First-principles data

Hf2CN (P4/mmm) | WC (remark: doubtful: it includes the strain energy of another functional's geometry) | HfN–HfC mixing energy (Fm-3m endmembers as reference) -63.19 meV/atom